formula & system & method & remark & emission width at 0 K (hole capture at charge -3) [eV] \\
\hline
monoclinic hafnium dioxide & Si dopant on a Hf site neighboring an O vacancy, O site, CN = 3 (Hf), d$_{avg}$ = 2.08 Å, M = 0 μB (q = -2), 1 μB (q = -3), metastable at q = -3 & HISS & a lower electronic state was found; it has rearranged away from the named sites; one charge is never the lowest (negative U); the host also self-traps holes; such values missed their lab check & 0.46 \\